short-circuited SrRuO3/PbTiO3/SrRuO3 (001) capacitor with a tetragonal P4mm film and SrO-terminated electrodes, 21 cation planes thick, ending in TiO2, cubic perovskite SrRuO3 strained to fit the film, abrupt single-domain model, planes counted from the interface that the polarization points away from by r2SCAN+rVV10 (remark: not checked against measurements) => out-of-plane polar shift between the cation and anion sublattices at cation layer 19 0.19 Å, out-of-plane polar shift between the cation and anion sublattices at cation layer 20 0.23 Å, out-of-plane polar shift between the cation and anion sublattices at cation layer 21 0.15 Å
tetragonal P4mm PbTiO3(001) ferroelectric capacitor with Pt(001) electrodes under short-circuit boundary conditions, 21 cation planes thick, ending in TiO2, fcc Pt strained to fit the film, abrupt single-domain model, planes counted from the interface that the polarization points away from by r2SCAN+rVV10 (remark: not checked against measurements) => out-of-plane polar shift between the cation and anion sublattices at cation layer 19 0.33 Å, out-of-plane polar shift between the cation and anion sublattices at cation layer 20 0.40 Å, out-of-plane polar shift between the cation and anion sublattices at cation layer 21 0.41 Å